Computed values

Task: estimate the r²SCAN+rVV10//rev-vdW-DF2 result for a cyclo[C(CH2CH3)(SiH)CHCHCHCH] adsorbate on IrSi(011) with Si termination (axes b < a < c) (remark: the same calculation in rev-vdW-DF2 missed its lab check).
Answer: formation energy taking CH4(g), SiH4(g) and H2(g) as reference states 5.22 eV

Task: estimate the RPBE at r²SCAN's lattice result for the (B_Si + S_O) complex in alpha-quartz SiO2 in P3_221 (charge -1, C1 symmetry, local vibrational mode: the 2nd highest of 2, in a phonon gap) (remark: its lab check passed, but had no case like this; may lie within the host's longitudinal optical band).
Answer: harmonic vibrational frequency 883 cm^-1

Task: estimate the optB88-vdW//rev-vdW-DF2 result for CH2NH2* → CHNH2* + H* on Ir(111) (remark: the same calculation in rev-vdW-DF2 missed its lab check).
Answer: forward activation barrier from the adsorbed reactant 0.63 eV

Task: estimate the PBEsol (partly with r²SCAN force constants) + T-matrix and Boltzmann transport result for the point defect O_i in c-BN (net charge: +1, unpaired electrons: 1, free-carrier scattering omitted) (remark: the same calculation in r2SCAN missed its lab check on dopants that give free carriers; the defect's scattering is probably a little low; leaves out scattering by the defect's spin or reorientation; from a small supercell, whose images affect the defect strongly).
Answer: defect concentration n_d that lowers κ_L by 10% at 300 K 6.6e+18 cm⁻³ and defect concentration n_d that lowers κ_L by 50% at 300 K 1.1e+20 cm⁻³

Task: estimate the optB88-vdW//rev-vdW-DF2 result for Si2 adsorbed on Rh(111) (remark: the same calculation in rev-vdW-DF2 missed its lab check; an adsorbate's atoms are at most weakly bonded to each other; some starts fell apart, so it may be short-lived).
Answer: reaction energy of formation from gaseous SiH4 and gaseous H2 -2.64 eV

Task: estimate the a mean-field microkinetic model on RPBE//rev-vdW-DF2 (worse than guessing on published processes) result for thermal ALD growth of RhSi on silicon-terminated RhSi(011) (MnP structure type, b < a < c) from rhodium acetylacetonate, Rh(acac)3, followed by SiH3N(CH3)2 (doses: 10 Pa for 2 s then 100 Pa for 10 s, with 5 s purges, acac: acetylacetonate) (remark: this model missed its lab check; growth from the precursor alone may be false; the model has no sink for the precursor's carbon, so any that stays limits growth; no growth of RhSi; that may be false, as this functional puts deposition too far uphill).
Answer: net growth per cycle of rhodium at a deposition temperature of 400 °C 0.00 atoms/nm² and net growth per cycle of silicon at a deposition temperature of 400 °C 0.00 atoms/nm²

Q: What does r²SCAN with semicore states give for an O atom (bonded to 1 In and 2 Ga at 1.83 to 2.24 Å) in amorphous InGaZnO4 (a-InGaZnO4) (pristine structure from quench run 1) (remark: such values missed their lab check; a learned potential made the glass)?
A: The C_Q(¹⁷O) is 5.64 MHz.

Q: What does HSE06 on r²SCAN geometries give for a Ga atom (bonded to 4 O; 3.99 Å from the defect) at interstitial H (charge +1; as a hydroxyl; nearest metals Zn at 2.3 Å, Zn at 2.4 Å, Zn at 2.5 Å, Zn at 2.8 Å and Zn at 3.2 Å) in a-GaZnO (Ga:Zn = 1:1) (remark: such values missed their lab check; a learned potential made the glass)?
A: The ⁷¹Ga quadrupole coupling constant (C_Q) is -21.3 MHz.

Task: estimate the r²SCAN+rVV10 result for a top Ti atom (originally bonded to 5 O) carrying 4 acac (the surface has 4 H on its O atoms) on bare (110) surface of rutile TiO2 (1.15 nm^2 surface supercell) (remark: a state may be metastable; crowded by its periodic images; sensitive to the slab's thickness).
Answer: atoms-in-molecules (AIM) Bader charge of Ti 2.38 e, summed ligand Bader charge -2.34 e, Ti atom outward displacement 3.36 Å, shortest bond length between the Ti atom and the surface 2.01 Å and number of surface bonds retained by the Ti atom 1

Q: What does ωB97M-V//ωB97X-D3(BJ) give for the gas-phase dissociative ionization e⁻ + Mg(thd)2 → Mg(thd)⁺ + thd + 2 e⁻ (thd: 2,2,6,6-tetramethyl-3,5-heptanedionato) (remark: not checked against measurements)?
A: The minimum energy thermochemically required for the reaction at 0 K is 11.34 eV.

Task: estimate the r²SCAN+rVV10 result for GaN(0001), with OH on three in four of the top Ga atoms and H2O on the rest, after replacing 5.7 OH per nm² by Br (1.05 nm² cell) (remark: a rebuilt layer, which a real surface needn't reach; from a provisional projection; the polar slab has an unscreened field; the starting surface has a lower form).
Answer: mean ICOHP in the starting surface of the gallium–nitrogen back bonds that remain intact, surface Ga subsequently bonded to 1 added Br -5.77 eV and post-modification mean ICOHP of surviving back bonds to N at surface Ga bonded to 1 added Br -5.59 eV

Q: What does ωB97M-V/C-PCM//B3LYP-D4 give for the rupture of the Si–N linkage of Si(NHSiH3)F2–NHSiH3 (a molecular model of silicon nitride) by HF and H3O⁺ acting together in water (3 additional explicit water molecules, 1 M preassociated etchant, associative pathway) (remark: this method missed its lab check)?
A: The ΔG(separated reactants → reactant complex) at 25 °C is 38.5 kJ/mol, the Gibbs free energy of the first intermediate (adduct) relative to the separated reactants at 25 °C is 57.1 kJ/mol, the relative Gibbs energy of the adduct INT2 (25 °C, separated reactants as zero) is -6.8 kJ/mol, the G_rel of the 3rd TS (H transfer, T = 25 °C, zero at separated reactants) is 9.4 kJ/mol, the Gibbs energy ΔG at 25 °C of the third intermediate (an adduct) referenced to infinitely separated reactants is -19.8 kJ/mol and the G(INT4, adduct) − G(separated reactants) at 25 °C is -74.7 kJ/mol.